{"formula": "lanthanum gold silicide LaAu5Si2", "sg": "Immm", "xc": "r²SCAN", "optical reflectivity R at 450 nm [%]": 46, "optical reflectivity R at 550 nm [%]": 49, "optical reflectivity R at 633 nm [%]": 56, "optical reflectivity R at 650 nm [%]": 56}
{"formula": "ScRhSb2", "sg": "P-3m1", "xc": "r²SCAN", "volume per atom [Å3/atom]": 22.2}
{"formula": "KNaCeBr6", "sg": "P42nm", "xc": "r2SCAN with spin–orbit coupling", "spin-splitting energy ΔE (VB) [meV]": 0.00, "CB spin splitting [meV]": 1}
{"formula": "C20H44Li2N4", "sg": "P-1", "xc": "r2SCAN+rVV10", "elastic stiffness constant C44 [GPa]": 5.8, "elastic stiffness constant C55 [GPa]": 5.2, "elastic stiffness constant C66 [GPa]": 5.6, "elastic stiffness constant C14 [GPa]": -1.4, "elastic stiffness constant C15 [GPa]": 1.2, "elastic stiffness constant C16 [GPa]": 2.4}
{"formula": "Ni-Pt-Al compound Ni3PtAl4", "sg": "R3", "xc": "r²SCAN", "CIE L*": 74, "colour parameter a*": -3, "color parameter b*": -3, "colour coordinate C* (CIELAB)": 4}
{"formula": "potassium protactinium uranium oxide K4Pa3UO12", "sg": "Im-3m", "xc": "HSE06", "calculated band gap Eg [eV]": 4.02}
{"formula": "La(H2PO2)3·H2O", "sg": "P-1", "xc": "r2SCAN+rVV10", "elastic stiffness constant C24 [GPa]": 0.1, "elastic stiffness constant C25 [GPa]": -1.7, "elastic stiffness constant C26 [GPa]": 8.0, "elastic stiffness constant C34 [GPa]": 1.4, "elastic stiffness constant C35 [GPa]": -4.0, "elastic stiffness constant C36 [GPa]": -6.0}
{"formula": "lead protactinium molybdenum oxide PbPa2MoO8", "sg": "Cmmm", "xc": "r²SCAN", "effective mass of electrons [m₀]": 4.20}
{"formula": "CdClO4Tc", "sg": "C2/m", "xc": "r²SCAN", "Tc–O nearest-neighbor distance [Å]": 1.71, "Cd–O nearest-neighbor distance [Å]": 2.30, "Cd–Cl nearest-neighbor distance [Å]": 2.52}
{"formula": "fluorite-type praseodymium dihydride", "xc": "r²SCAN", "imaginary dielectric function ε2 (interband only) at 3 eV": 9.0, "imaginary dielectric function ε2 (interband only) at 5 eV": 4.9}
{"formula": "Mn-Fe-Sn compound Mn2FeSn", "sg": "Imm2", "xc": "r²SCAN", "iron electric field gradient (Vzz) [×10²¹ V/m²]": -2.28, "EFG asymmetry parameter η at the Fe site": 0.65, "tin electric field gradient (Vzz) [×10²¹ V/m²]": 2.53, "EFG asymmetry parameter η at the Sn site": 0.11}
{"formula": "lanthanum platinum gold germanide La2Pt3AuGe4", "sg": "P-4m2", "xc": "r²SCAN", "σ_abs/V for a small spherical nanoparticle in water at λ = 400–700 nm [μm²/μm³]": 20, "σ_abs/V for a small spherical nanoparticle in water at λ = 700–1350 nm [μm²/μm³]": 7.4}
{"formula": "F7SiY", "sg": "P21", "xc": "GW (G0W0 from r2SCAN)", "calculated direct band gap [eV]": 12.88, "Z(VBM)": 0.81, "QP renormalization factor Z_CBM": 0.88, "calculated electronic band gap Eg with SOC included [eV]": 12.81, "calculated direct gap Eg,dir with spin-orbit coupling included [eV]": 12.87}
{"formula": "yttrium manganese carbide YMnC2", "sg": "Amm2", "xc": "r²SCAN", "saturation magnetisation μ_0M_s [T]": 0.57, "spin polarisation at the Fermi level [%]": -23}
{"formula": "Ca2LiN3Si", "sg": "P21/c", "xc": "r²SCAN", "calculated derivative of the smallest direct gap with respect to ln V [eV]": 0.57, "B [GPa]": 67.6}
{"formula": "half-Heusler BiLiMg", "xc": "r2SCAN+rVV10", "bandgap pressure coefficient αP [meV/GPa]": 127, "calculated V(dE_g/dV) [eV]": -4.54, "calculated derivative of the smallest direct gap with respect to ln V [eV]": -4.54, "B [GPa]": 35.7}